| Compound | Space group | Case | Functional | Remark | Result |
|---|---|---|---|---|---|
| hexagonal La2O3 with a bare (0001) surface | - | surface O atom (bonded to H and 3 La; 0.5 Å above the adsorbate-free surface's top heavy atom) beside reacted EtSH (split into C2H5S (on La) and H (on O)), at a coverage of 0.83/nm² | r2SCAN ΔSCF on r2SCAN+rVV10 geometries | its lab check passed, but had no case like this; the substrate's O line converged slowly; other products may be lower; a little less sure, as it converged slowly | ΔEB(O 1s) relative to the substrate line 2.92 eV; O 1s XPS shift due to final-state effects, measured from the substrate's own peak 1.43 eV |
| N2O adsorbed on Ru(0001) precovered with 4.9 C2H5 per nm² | - | 1.02 nm² cell | rev-vdW-DF2 | the layer has a lower arrangement that the search missed; the search may have missed a lower arrangement of the layer | net QTAIM charge on the adsorbate -1.28 e; work-function difference between the surface with and without the adsorbate 0.30 eV; ω_max of the adsorbate (harmonic) 857 1/cm |
| amorphous In-Ga-Zn oxide (In:Ga:Zn = 1:3:2) | - | O atom (neighbours Ga at 1.85 Å (which has 4 O), Ga at 1.89 Å (4 O), Ga at 1.98 Å (5 O), In at 2.49 Å (6 O); 2.43 Å from the defect) at an O vacancy (charge +2; the missing O was bonded to 1 In, 2 Ga and 1 Zn; nearest metals In at 2.0 Å, Ga at 2.3 Å, Zn at 2.4 Å, Ga at 2.4 Å and In at 2.7 Å) | HSE06 ΔSCF on r2SCAN geometries | not checked against measurements; a learned potential made the glass; includes a lasting rearrangement of the glass; without the cell's charged background, about 0.2 eV higher per unit of positive charge | ΔEB(O 1s) with respect to the pristine-film O average 0.87 eV |
| Si0.75Ge0.25(110)/SiO2 heterostructure with the Si0.75Ge0.25 epitaxially strained to Si | - | Si dangling bond (backed by three Si, a centre of the Pb family) (charge 0; spin moment 1 μB; 0.8 Å into the Si0.75Ge0.25 from the interface; nearest its centre are Si at 0.0 Å, Si at 2.3 Å and Si at 2.3 Å) in a stack | PBEsol on HSE06 geometries | atoms' shifts narrowly missed their lab check; one small model of the interface | mean initial-state Si 2p core-level shift (CLS) in binding energy due to the defect for 3 atoms at 3.8 Å from its centre 0.01 eV; defect-induced Ge 2p core-level binding-energy shift without final-state effects, for an individual atom 3.8 Å from the defect centre 0.01 eV; mean initial-state Ge 2p core-level shift (CLS) in binding energy due to the defect for 2 atoms at 3.9 Å from its centre 0.00 eV; defect-induced O 1s core-level binding-energy shift without final-state effects, for an individual atom 3.9 Å from the defect centre -0.02 eV; defect-induced Si 2p core-level binding-energy shift without final-state effects, for an individual atom 3.9 Å from the defect centre 0.00 eV |
| a-InGaO (In:Ga = 3:1) | - | O atom (of a hydroxyl; neighbours Ga at 2.05 Å (which has 6 O), In at 2.15 Å (6 O); H at 0.973 Å; 0.97 Å from the defect) at interstitial H (charge +1; as a hydroxyl; nearest metals Ga at 2.2 Å, In at 2.6 Å, In at 3.0 Å, Ga at 3.1 Å and In at 3.2 Å) | r2SCAN with half a core hole | such values missed their lab check; a learned potential made the glass | O K-edge onset energy relative to that of the same atom in the defect-free cell 2.37 eV; O K-edge XANES centroid shift (same atom, with defect minus without) 1.44 eV |
| aqueous cleavage of the Si-Si bond of SiF-Si at a corner of a ten-atom cage cut from silicon and capped with H, as on a (111) face (a cluster model of silicon) by F⁻ with NH4⁺ | - | with 3 extra water molecules treated explicitly, 1 mol L⁻¹ preassembled etchant, via an associative pathway | ωB97M-V/C-PCM//B3LYP-D4 | this method missed its lab check; B3LYP-D4 and ωB97M-V disagree, so the saddle may be misplaced | ΔG‡ at 25 °C (maximum rise in G from the reactants or any prior minimum) 76.7 kJ/mol; base-10 logarithm of the per-bond Eyring rate in s⁻¹ at 25 °C and a pre-associated etchant concentration of 1 mol L⁻¹ -0.6 |
| monoclinic zirconia | No. 14 | (Ca_Zr + C_O) complex, charge -2, on the O site with 3 Zr at 2.05 to 2.16 Å, atom: O with 2 Zr at 1.98 to 2.11 Å and 1 Ca at 2.22 Å, 2.2 Å from the defect | r2SCAN ΔSCF | such values missed their lab check | O 1s binding energy shift with respect to the corresponding site in the pristine bulk -0.79 eV; O 1s XPS chemical shift vs. the mean of all oxygen sites in the defect-free crystal -1.02 eV; O 1s initial-state CLS vs. the equivalent site in defect-free bulk -0.79 eV; final-state term of the O 1s CLS (referenced to the equivalent site in the defect-free bulk) 0.00 eV |
| theta-alumina | - | point defect F_O, O site in a shell of 3 Al, mean radius 1.79 Å, charge states 0 and -1 with net moments of 1 μB and 0 μB respectively, the -1 state being metastable | r2SCAN | one charge is never the lowest (negative U); such energies were too low in their lab check | vertical excitation energy from the defect level to the CBM, initial charge state -1 2.29 eV; vertical photoluminescence energy for hole capture at charge -1 3.28 eV |
| GeLuPd | No. 44 | structure optimized with r2SCAN, axes chosen so that b > c > a | LAK | - | G/A (ballistic) across (001) 0.220 ×10¹⁵ S/m²; G/A (ballistic) across (100) 0.411 ×10¹⁵ S/m²; G/A (ballistic) across (010) 0.209 ×10¹⁵ S/m²; G/A (ballistic) across (110) 0.406 ×10¹⁵ S/m²; G/A (ballistic) across (101) 0.374 ×10¹⁵ S/m²; G/A (ballistic) across (011) 0.220 ×10¹⁵ S/m² |
| Fe-decorated Mo(110)–bcc Ta(110) coincidence interface | - | solute on the most open Mo site, 0.63 nm² per solute atom, 9:8 surface-cell match, 19.5° rotation, Ta strain 1.1% and 1.1% | r2SCAN | not checked against measurements; an idealized interface, with no sites tried inside the Ta; an atom of the conductor has entered the other material | energy change on moving the solute from a substitutional site in bulk Mo to the segregation site -0.47 eV |
| antiparallel bilayer of H-WTe2 on SnS2 in AbC BaB stacking | - | stacking notation starts at the bottom, capitals mark anions, common in-plane lattice imposed on the layers | LDA | not checked against measurements; rough, as the gap is nearly or fully closed | energy relative to AbC AcA stacking 46.44 meV per unit cell; interlayer distance between facing atomic planes 3.166 angstrom; potential step ΔV (upper minus lower vacuum) 312.3 mV; interlayer shear mode frequency in the rigid-layer approximation 12.9 1/cm; LB mode frequency (rigid-layer approximation) 25.8 1/cm |
| amorphous In-Ga-Zn-O (In:Ga:Zn = 1:2:1) | - | Zn atom (bonded to 5 O at 1.96 to 2.39 Å), pristine structure from quench run 5 | r2SCAN | such values missed their lab check; a learned potential made the glass | nuclear quadrupole coupling constant C_Q of ⁶⁷Zn -17.9 MHz; electric field gradient asymmetry parameter 0.64 |
| Si0.5Ge0.5(100)-(2×1) with its dimer atoms each bearing one Cl | - | etch step H(g) → H (on the site's own Si), with the surface's Si-Ge parted (the first reaction of H• near the Si-Ge back bond of (*Ge)(*GeCl)(*Si)SiCl), simulation cell with a 1.22 nm² cross-section parallel to the surface | HSE06-D3(BJ)//r2SCAN+rVV10 | this method missed its lab check on barriers; another bond may react more easily; one random arrangement of the alloy; semilocal DFT tends to lower or remove radicals' barriers; the saddle may be that of another motion | barrier height measured from the adsorbed state 0.02 eV; ETS relative to the separated reactants -0.01 eV; activation energy of the reverse reaction 1.29 eV; overall activation barrier (maximum energy increase from any state to a subsequent one) 0.02 eV |
| (100) surface of TiN, initially bare, with 8.4 hydrogen atoms added per square nanometer | - | recoil ejection of NH3 from the surface, whole NH3 group kicked along the outward surface normal, 1 N–Ti bond to the surface, group's N atom 0.65 Å below the topmost atom, 0.71 nm² cell, 0 K | r2SCAN molecular dynamics | not checked against measurements; may be off, as the trajectory didn't conserve energy well; the threshold for a recoil of one of its atoms alone could be quite different | recoil ejection threshold 1.47 eV; threshold recoil energy normalized to the frozen-atom removal energy 0.97 |
| HfSiO4 | I41/amd | B on Si's site next to interstitial H, charge -1, spin 1/2, about C1 symmetry, nucleus: Si with 4 O at 1.65 to 1.69 Å, 2.49 Å from the atom with the most spin | DD-PBE0 on HSE06 geometries | this charge is never the stable one | integrated spin magnetization in the atom's Voronoi volume 0.149 electrons |
| isolated slab with 6 metal-atom layers built from bulk ferroelectric Pca21 HfO2 in the (111) orientation | - | polar axis c, with 1 × (OH⁻ added on the positive face and H⁺ added on the negative face), doped with 2 N for O and 1 O vacancy per 45 Å² cell, dopants in the middle layers | r2SCAN+rVV10 | not checked against measurements; the doped film is only metastable | dopant-induced mean bond-vector change of cation layer 1 (layers counted from the polarization's positive face) 0.03 angstrom; dopant-induced mean bond-vector change of cation layer 2 (layers counted from the polarization's positive face) 0.13 angstrom; dopant-induced mean bond-vector change of cation layer 3 (layers counted from the polarization's positive face) 0.59 angstrom; dopant-induced mean bond-vector change of cation layer 4 (layers counted from the polarization's positive face) 0.31 angstrom; dopant-induced mean bond-vector change of cation layer 5 (layers counted from the polarization's positive face) 0.06 angstrom; dopant-induced mean bond-vector change of cation layer 6 (layers counted from the polarization's positive face) 0.01 angstrom |
| the product complex of the gas-phase protolysis Mo(N(CH3)2)4 + HI → Mo(N(CH3)2)3I + HN(CH3)2 | - | singlet | PW6B95-D3(BJ)//ωB97X-D3(BJ) | not checked against measurements | ΔH(298 K) relative to separated reactants -127.3 kJ/mol |
| amorphous Ga-Zn oxide (Ga:Zn = 2:1) | - | Ga atom (neighbours O at 1.85, 1.86, 1.88 and 1.88 Å; nearest metal Ga at 3.13 Å; 4.32 Å from the defect) at an O vacancy holding one H (charge 0; as H on metal; the missing O was bonded to 2 Ga and 2 Zn; nearest metals Zn at 1.9 Å, Ga at 2.0 Å, Zn at 2.4 Å, Ga at 2.4 Å and Zn at 3.4 Å) | LAK on r2SCAN geometries | not checked against measurements; a learned potential made the glass; it may ionize in a larger cell; the isotropic part lacks core polarization; this form is never the stable one in HSE06 | ⁶⁹Ga isotropic HFC constant 138 MHz; smallest-magnitude principal value of the ⁶⁹Ga hyperfine tensor 135 MHz; principal ⁶⁹Ga HFCC (middle in magnitude) 135 MHz; largest-magnitude principal component of the gallium-69 hyperfine interaction 143 MHz |
| amorphous InGaZnO4 with 6.9 OH groups/nm² | - | C atom (in a molecule with no bond to the surface; bonded to O and Mo; one of 6 alike) of intact adsorbed Mo(CO)6, at a coverage of 0.86/nm² | r2SCAN+rVV10 | one small patch, and a learned potential made the glass; the surface is metastable, as it has a lower form | C-O bond distance 1.14 angstrom; C-Mo bond distance 2.05 angstrom; height z (z = 0 at the top heavy atom of the adsorbate-free surface) 4.1 angstrom |
| the gas-phase oxidative addition RhH(PF3)3 + HCl → RhH2Cl(PF3)3 | - | - | PBE0-D3(BJ)//ωB97X-D3(BJ) | the same calculation in ωB97M-V missed its lab check on activation energies | Δ‡H at 298 K (singlet PES, referenced to separated reactants) 10.5 kJ/mol |
| gaseous Sc(NMe2)2(OH) | - | name: bis(dimethylamido)(hydroxo)scandium | binary-encounter-Bethe (BEB) theory on Hartree-Fock orbitals with an ωB97M-V threshold | not checked against measurements | σ_max (total electron-impact ionization) 21.1 Å²; electron kinetic energy at the ionisation cross-section peak (E_peak) 78 eV |
| isolated Ta atom adsorbed on the basal plane of single-layer 1T-HfS2 | - | - | PBEsol | the same calculation in r2SCAN+rVV10 missed its lab check on barriers | adatom migration barrier for hopping in the most favourable direction 1.022 eV |
| aqueous reaction of the OH⁻ ion with Hf(OSiH3)2(OH)–OSiH3 (a molecular model of hafnium silicate) to cleave the Hf–O linkage | - | hydrolysis in 1 M etchant with 3 extra explicit solvent waters | ωB97M-V/C-PCM//B3LYP-D4 | this method missed its lab check; the change with temperature is unreliable; the metal has fewer neighbors than in many solids, so may react far more easily than its film; the metal may hold too few waters; ωB97M-V's barriers on metals are below measured ones; forms with a further bridge, which can be much lower, were left out | lg(k/s⁻¹) per bond from Eyring theory at 80 °C and c(etchant) = 1 mol/L 2.3 |
| Si3H8(ads) → SiH3SiH2SiH2(ads) + H(ads) on MoSi2(112) (tetragonal, Si termination, Cl precoverage 8.1 nm⁻²) | - | 1.24 nm² of surface per periodic cell | harmonic transition-state theory on r2SCAN+rVV10//rev-vdW-DF2 | the same calculation in rev-vdW-DF2 missed its lab check on clean surfaces' barriers; the surface itself rearranges; the layer has a lower arrangement that the search missed; the layer rearranges into a higher form than its reference, and a lower one may exist; may include a further rebuilding of the surface | log10(kf/s⁻¹) at 200 °C -3.9; log10(kf/s⁻¹) at 300 °C -1.1; log10(kf/s⁻¹) at 400 °C 0.9 |
| one Pt adatom at the A step of Rh(111), the step with a square microfacet | - | - | r2SCAN+rVV10 | this method missed its lab check on barriers; the slab's magnetism may be an artefact | diffusion barrier for hops on the terrace above the step 0.200 eV; Ed for hopping along the lower side of the step edge 0.666 eV; activation energy for hopping down over the step edge, starting at the upper edge 0.537 eV; Ehrlich–Schwoebel barrier for hopping (step-descent saddle energy minus terrace saddle energy) 0.332 eV; step-edge exchange barrier for downward transport, referenced to the adatom at the upper edge 0.397 eV; Schwoebel barrier for exchange at the step edge (descent saddle less terrace saddle) 0.193 eV |
| PdSi | Pnma | free-standing 0.57 nm diameter [010] nanowire, 6 atoms per repeat, as Pd3Si3 | r2SCAN | - | smearing-broadened DOS(EF) for an in-gap Fermi level 0.325 states/(eV atom) |
| Sb on Ti's site in amorphous Ti42Si8N50 | - | mean over sites | PBEsol on r2SCAN geometries | not checked against measurements; a learned potential made the glass; some hops differ from the host atom's; other atoms move most in some hops; sites were chosen for an easy hop of the host's atom | activation energy offset from titanium self-diffusion by vacancy hopping (migration energy difference minus vacancy binding energy) -0.74 eV |
| Al(Me-amd)I2 adsorbed on Al-terminated θ-CuAl2(001) | - | Me-amd: N,N'-dimethylacetamidinate | detailed balance with unit sticking on rev-vdW-DF2 | this method missed its lab check on binding energies | log₁₀ of the desorption rate coefficient in s⁻¹ at 200 °C -0.4 |
| SiO2(101) (α-cristobalite, 4.9 single silanols/nm²) | - | band of the bend of OH bonded to Si (mixed with the motion of the slab's own bonds; the 3rd highest in wavenumber of 3 such; one mode per cell) at the reacting site after the step Ge-O-H* + HfCl4 → Ge-O-HfCl3* + HCl (earlier: GeCl4 binds at O-H and loses Cl as HCl, then H2O replaces the grafted group's Cl with OH, releasing HCl (three times)), cell covering 1.6 square nanometres | PBEsol | such values missed their lab check in r2SCAN+rVV10; the product may have lower forms; less sure, as it couples to atoms that were held | harmonic vibrational wavenumber ν̃ 860 1/cm |
| activated complex in the gas-phase protolytic reaction between WOCl4 and HBr that yields WOBrCl3 and HCl | - | singlet PES | ωB97X-D3(BJ) | - | forming H–Cl bond length 1.46 angstrom; Mayer's bond order for the nascent hydrogen-chlorine bond 0.57 |
| amorphous In-Ga-Zn-O (In:Ga:Zn = 5:1:6) | - | Zn atom (bonded to 5 O; 3.96 Å from the defect) at an O vacancy (charge +2; the missing O was bonded to 2 In and 2 Zn; nearest metals In at 2.2 Å, Zn at 2.5 Å, Zn at 2.5 Å, Zn at 2.9 Å and Zn at 3.2 Å) | LAK on r2SCAN geometries | such values missed their lab check; a learned potential made the glass; includes a lasting rearrangement of the glass | nuclear quadrupole coupling constant C_Q of ⁶⁷Zn -8.6 MHz |
| Cl loss from SiH3Cl* to give SiH3* and Cl* on the Si-terminated (10-12) facet of NbSi2 already carrying 13.7 Si adatoms per nm² | - | 1.53 nm² of surface per periodic cell | rev-vdW-DF2 | this method missed its lab check on clean surfaces' barriers; the layer has a lower arrangement that the search missed | barrier height from the adsorbed reactant to the transition state 0.62 eV; energy of the activated complex relative to the reactant in the gas phase 0.23 eV |